First-principles data

Task: estimate the HSE06 result for the Mg_Ga–Sn_Ga pair in alpha-GaN (in its lowest form at each charge) (remark: not checked against measurements).
Answer: change in defect formation energy at -1.5% volumetric strain under hydrostatic deformation, charge state 0 168 meV, change in defect formation energy at +1.5% volumetric strain under hydrostatic deformation, charge state 0 -164 meV, strain-induced shift in formation energy under -2% in-plane biaxial strain on (001), charge state q = 0 383 meV, strain-induced shift in formation energy under +2% in-plane biaxial strain on (001), charge state q = 0 -388 meV, formation energy at -1% strain under [100] uniaxial stress relative to the unstrained crystal, charge state 0, energetically most favourable orientation 64 meV and formation energy at +1% strain under [100] uniaxial stress relative to the unstrained crystal, charge state 0, energetically most favourable orientation -67 meV

Q: What does HSE06 give for the point defect Mo_Zr in m-ZrO₂ (in its lowest form at each charge) (remark: the supercell may bias an open shell's anisotropy; not checked against measurements)?
A: The ΔEf (q = +1, EF = E_VBM) at a hydrostatic volume change ΔV/V0 = -1.5% is -97 meV, the ΔEf (q = +1, EF = E_VBM) at a hydrostatic volume change ΔV/V0 = +1.5% is 83 meV, the strain-induced shift in formation energy under -2% in-plane biaxial strain on (001), q = +1, EF = E_VBM is -332 meV, the strain-induced shift in formation energy under +2% in-plane biaxial strain on (001), q = +1, EF = E_VBM is 215 meV, the change in defect formation energy at -1% strain under uniaxial stress along [100], charge state +1, Fermi level at the VBM is -64 meV and the change in defect formation energy at +1% strain under uniaxial stress along [100], charge state +1, Fermi level at the VBM is 62 meV.

Q: What does HSE06 give for Ga on Mg's site next to a vacancy of Mg in MgO in Fm-3m (in its lowest form at each charge) (remark: not checked against measurements)?
A: The ΔEf (q = -1, EF = E_VBM) at a hydrostatic volume change ΔV/V0 = -1.5% is 6 meV, the ΔEf (q = -1, EF = E_VBM) at a hydrostatic volume change ΔV/V0 = +1.5% is -11 meV, the change in defect formation energy at -2% biaxial strain in the (001) plane, most favorable orientation, charge state -1, Fermi level at the VBM is -92 meV, the change in defect formation energy at +2% biaxial strain in the (001) plane, most favorable orientation, charge state -1, Fermi level at the VBM is -90 meV, the formation energy at -1% strain under [110] uniaxial stress relative to the unstrained crystal, charge state -1, energetically most favourable orientation, Fermi level at the valence band maximum is -45 meV and the formation energy at +1% strain under [110] uniaxial stress relative to the unstrained crystal, charge state -1, energetically most favourable orientation, Fermi level at the valence band maximum is -56 meV.

Q: What does HSE06 give for Ca on Hf's site next to W on Hf's site in monoclinic HfO2 in P21/c (in its lowest form at each charge) (remark: the supercell may bias an open shell's anisotropy; not checked against measurements)?
A: The ΔEf (q = -1, EF = E_VBM) at a hydrostatic volume change ΔV/V0 = -1.5% is 63 meV, the ΔEf (q = -1, EF = E_VBM) at a hydrostatic volume change ΔV/V0 = +1.5% is -62 meV, the strain-induced shift in formation energy under -2% in-plane biaxial strain on (001), q = -1, EF = E_VBM is 159 meV, the strain-induced shift in formation energy under +2% in-plane biaxial strain on (001), q = -1, EF = E_VBM is -186 meV, the change in defect formation energy at -1% strain under uniaxial stress along [100], charge state -1, Fermi level at the VBM is 60 meV and the change in defect formation energy at +1% strain under uniaxial stress along [100], charge state -1, Fermi level at the VBM is -61 meV.

Q: What does HSE06 give for the Mg_Sc–Zr_Sc pair in C-type Sc₂O₃ (in its lowest form at each charge) (remark: the pair may not be bound; not checked against measurements)?
A: The ΔEf (q = -2, EF = E_VBM) at a hydrostatic volume change ΔV/V0 = -1.5% is 95 meV, the ΔEf (q = -2, EF = E_VBM) at a hydrostatic volume change ΔV/V0 = +1.5% is -100 meV, the change in defect formation energy at -2% biaxial strain in the (001) plane, most favorable orientation, charge state -2, Fermi level at the VBM is 3 meV, the change in defect formation energy at +2% biaxial strain in the (001) plane, most favorable orientation, charge state -2, Fermi level at the VBM is -340 meV, the formation energy at -1% strain under [110] uniaxial stress relative to the unstrained crystal, charge state -2, energetically most favourable orientation, Fermi level at the valence band maximum is -23 meV and the formation energy at +1% strain under [110] uniaxial stress relative to the unstrained crystal, charge state -2, energetically most favourable orientation, Fermi level at the valence band maximum is -81 meV.

Task: estimate the PBEsol result for the point defect Fe_Nb in body-centered cubic Nb (remark: this method makes the host too soft in shear; a doubtful electronic state; this method missed its lab check).
Answer: formation energy relative to the unstrained crystal at -1.5% hydrostatic volume strain -140 meV, formation energy relative to the unstrained crystal at +1.5% hydrostatic volume strain 135 meV, strain-induced shift in formation energy, uniaxial stress along [100], ε = -1% -31 meV and strain-induced shift in formation energy, uniaxial stress along [100], ε = +1% 26 meV

Q: What does HSE06 give for the Fe_Ga–Zn_Ga pair in monoclinic Ga₂O₃ (in its lowest form at each charge) (remark: the spin is unsure; the supercell may bias an open shell's anisotropy; not checked against measurements)?
A: The ΔEf (q = +1, EF = E_VBM) at a hydrostatic volume change ΔV/V0 = -1.5% is -16 meV, the ΔEf (q = +1, EF = E_VBM) at a hydrostatic volume change ΔV/V0 = +1.5% is 11 meV, the strain-induced shift in formation energy under -2% in-plane biaxial strain on (001), q = +1, EF = E_VBM is -88 meV, the strain-induced shift in formation energy under +2% in-plane biaxial strain on (001), q = +1, EF = E_VBM is 149 meV, the change in defect formation energy at -1% strain under uniaxial stress along [100], charge state +1, Fermi level at the VBM is -24 meV and the change in defect formation energy at +1% strain under uniaxial stress along [100], charge state +1, Fermi level at the VBM is 25 meV.

Q: What does HSE06 give for the C_O–Ga_Al pair in α-Al₂O₃ (in its lowest form at each charge) (remark: the supercell may bias an open shell's anisotropy; not checked against measurements)?
A: The ΔEf (q = -1, EF = E_VBM) at a hydrostatic volume change ΔV/V0 = -1.5% is 236 meV, the ΔEf (q = -1, EF = E_VBM) at a hydrostatic volume change ΔV/V0 = +1.5% is -232 meV, the strain-induced shift in formation energy under -2% in-plane biaxial strain on (001), q = -1, EF = E_VBM is 466 meV, the strain-induced shift in formation energy under +2% in-plane biaxial strain on (001), q = -1, EF = E_VBM is -683 meV, the formation energy at -1% strain under [100] uniaxial stress relative to the unstrained crystal, charge state -1, energetically most favourable orientation, Fermi level at the valence band maximum is 60 meV and the formation energy at +1% strain under [100] uniaxial stress relative to the unstrained crystal, charge state -1, energetically most favourable orientation, Fermi level at the valence band maximum is -142 meV.

Q: What does PBEsol give for a substitutional Be dopant in 3C-Ag (remark: this method missed its lab check)?
A: The formation energy relative to the unstrained crystal at -1.5% hydrostatic volume strain is -71 meV, the formation energy relative to the unstrained crystal at +1.5% hydrostatic volume strain is 66 meV, the strain-induced change in formation energy, (111) biaxial strain of -2% is -131 meV, the strain-induced change in formation energy, (111) biaxial strain of +2% is 81 meV, the strain-induced shift in formation energy, uniaxial stress along [100], ε = -1% is -9 meV and the strain-induced shift in formation energy, uniaxial stress along [100], ε = +1% is 4 meV.

Q: What does HSE06 give for Ge on La's site next to Ge on La's site in hexagonal La2O3 in P-3m1 (in its lowest form at each charge) (remark: the pair may not be bound; not checked against measurements)?
A: The ΔEf (q = +2, EF = E_VBM) at a hydrostatic volume change ΔV/V0 = -1.5% is -29 meV, the ΔEf (q = +2, EF = E_VBM) at a hydrostatic volume change ΔV/V0 = +1.5% is -4 meV, the strain-induced shift in formation energy under -2% in-plane biaxial strain on (001), q = +2, EF = E_VBM is -704 meV, the strain-induced shift in formation energy under +2% in-plane biaxial strain on (001), q = +2, EF = E_VBM is 610 meV, the formation energy at -1% strain under [100] uniaxial stress relative to the unstrained crystal, charge state +2, energetically most favourable orientation, Fermi level at the valence band maximum is -92 meV and the formation energy at +1% strain under [100] uniaxial stress relative to the unstrained crystal, charge state +2, energetically most favourable orientation, Fermi level at the valence band maximum is -116 meV.

Task: estimate the HSE06 result for C on N's site next to Ga on Al's site in wurtzite AlN in P63mc (in its lowest form at each charge) (remark: not checked against measurements).
Answer: ΔEf (q = -1, EF = E_VBM) at a hydrostatic volume change ΔV/V0 = -1.5% 125 meV, ΔEf (q = -1, EF = E_VBM) at a hydrostatic volume change ΔV/V0 = +1.5% -124 meV, strain-induced shift in formation energy under -2% in-plane biaxial strain on (001), q = -1, EF = E_VBM 434 meV, strain-induced shift in formation energy under +2% in-plane biaxial strain on (001), q = -1, EF = E_VBM -447 meV, formation energy at -1% strain under [100] uniaxial stress relative to the unstrained crystal, charge state -1, energetically most favourable orientation, Fermi level at the valence band maximum 82 meV and formation energy at +1% strain under [100] uniaxial stress relative to the unstrained crystal, charge state -1, energetically most favourable orientation, Fermi level at the valence band maximum -82 meV

Task: estimate the HSE06 result for Be on Si's site next to vanadium (V, which isn't a vacancy) on Si's site in 4H-SiC in P63mc (in its lowest form at each charge) (remark: not checked against measurements).
Answer: change in defect formation energy at -1.5% volumetric strain under hydrostatic deformation, charge state 0 25 meV, change in defect formation energy at +1.5% volumetric strain under hydrostatic deformation, charge state 0 -31 meV, strain-induced shift in formation energy under -2% in-plane biaxial strain on (001), charge state q = 0 49 meV, strain-induced shift in formation energy under +2% in-plane biaxial strain on (001), charge state q = 0 -183 meV, formation energy at -1% strain under [100] uniaxial stress relative to the unstrained crystal, charge state 0, energetically most favourable orientation -1 meV and formation energy at +1% strain under [100] uniaxial stress relative to the unstrained crystal, charge state 0, energetically most favourable orientation -40 meV

Q: What does HSE06 give for the Ti_Si–Hᵢ pair in β-Si₃N₄ (in its lowest form at each charge) (remark: not checked against measurements)?
A: The ΔEf (q = -1, EF = E_VBM) at a hydrostatic volume change ΔV/V0 = -1.5% is 232 meV, the ΔEf (q = -1, EF = E_VBM) at a hydrostatic volume change ΔV/V0 = +1.5% is -229 meV, the strain-induced shift in formation energy under -2% in-plane biaxial strain on (001), q = -1, EF = E_VBM is 330 meV, the strain-induced shift in formation energy under +2% in-plane biaxial strain on (001), q = -1, EF = E_VBM is -331 meV, the formation energy at -1% strain under [100] uniaxial stress relative to the unstrained crystal, charge state -1, energetically most favourable orientation, Fermi level at the valence band maximum is 8 meV and the formation energy at +1% strain under [100] uniaxial stress relative to the unstrained crystal, charge state -1, energetically most favourable orientation, Fermi level at the valence band maximum is -103 meV.

Task: estimate the HSE06 result for Ca on Sn's site in rutile SnO2 in P42/mnm (in its lowest form at each charge) (remark: not checked against measurements).
Answer: ΔEf (q = -2, EF = E_VBM) at a hydrostatic volume change ΔV/V0 = -1.5% 245 meV, ΔEf (q = -2, EF = E_VBM) at a hydrostatic volume change ΔV/V0 = +1.5% -242 meV, strain-induced shift in formation energy under -2% in-plane biaxial strain on (001), q = -2, EF = E_VBM 400 meV, strain-induced shift in formation energy under +2% in-plane biaxial strain on (001), q = -2, EF = E_VBM -354 meV, change in defect formation energy at -1% strain under uniaxial stress along [100], charge state -2, Fermi level at the VBM 44 meV and change in defect formation energy at +1% strain under uniaxial stress along [100], charge state -2, Fermi level at the VBM -38 meV

Q: What does HSE06 give for Al on Zn's site next to Al on Zn's site in zinc-blende ZnS in F-43m (in its lowest form at each charge) (remark: not checked against measurements)?
A: The change in defect formation energy at -1.5% volumetric strain under hydrostatic deformation, charge state 0 is -1 meV, the change in defect formation energy at +1.5% volumetric strain under hydrostatic deformation, charge state 0 is -11 meV, the formation energy relative to the unstrained crystal at -2% biaxial strain in the (001) plane, most stable orientation, defect charge 0 is -57 meV, the formation energy relative to the unstrained crystal at +2% biaxial strain in the (001) plane, most stable orientation, defect charge 0 is -27 meV, the formation energy at -1% strain under [110] uniaxial stress relative to the unstrained crystal, charge state 0, energetically most favourable orientation is -28 meV and the formation energy at +1% strain under [110] uniaxial stress relative to the unstrained crystal, charge state 0, energetically most favourable orientation is -24 meV.

Task: estimate the HSE06 result for Ge on Si's site next to interstitial H in alpha-quartz SiO2 in P3221 (in its lowest form at each charge) (remark: not checked against measurements).
Answer: ΔEf (q = -1, EF = E_VBM) at a hydrostatic volume change ΔV/V0 = -1.5% 116 meV, ΔEf (q = -1, EF = E_VBM) at a hydrostatic volume change ΔV/V0 = +1.5% -112 meV, strain-induced shift in formation energy under -2% in-plane biaxial strain on (001), q = -1, EF = E_VBM 342 meV, strain-induced shift in formation energy under +2% in-plane biaxial strain on (001), q = -1, EF = E_VBM -325 meV, formation energy at -1% strain under [100] uniaxial stress relative to the unstrained crystal, charge state -1, energetically most favourable orientation, Fermi level at the valence band maximum 41 meV and formation energy at +1% strain under [100] uniaxial stress relative to the unstrained crystal, charge state -1, energetically most favourable orientation, Fermi level at the valence band maximum -110 meV